First-principles data

LaAu2Si in Cmcm | r2SCAN meta-GGA | 5d-projected local density of states at the Fermi level per eV per lanthanum atom 0.61 | 4f-projected local density of states at the Fermi level per eV per lanthanum atom 0.090 | 5d-projected local density of states at the Fermi level per eV per gold atom 0.13 | 3p-projected local density of states at the Fermi level per eV per silicon atom 0.63
SrMg4 in I4/m | r2SCAN meta-GGA | 4d-projected local density of states at the Fermi level per eV per strontium atom 0.85
La2ScRh3As4 in P-4m2 | r2SCAN meta-GGA | 5d-projected local density of states at the Fermi level per eV per lanthanum atom 0.33 | 4f-projected local density of states at the Fermi level per eV per lanthanum atom 0.089 | 3d-projected local density of states at the Fermi level per eV per scandium atom 0.62 | 4d-projected local density of states at the Fermi level per eV per rhodium atom 0.50 | 4s-projected local density of states at the Fermi level per eV per arsenic atom 0.030 | 4p-projected local density of states at the Fermi level per eV per arsenic atom 0.23
IrNb3Te6 in P6322 | r2SCAN meta-GGA | 5d-projected local density of states at the Fermi level per eV per iridium atom 0.84 | 4d-projected local density of states at the Fermi level per eV per niobium atom 0.88 | 5s-projected local density of states at the Fermi level per eV per tellurium atom 0.037 | 5p-projected local density of states at the Fermi level per eV per tellurium atom 0.19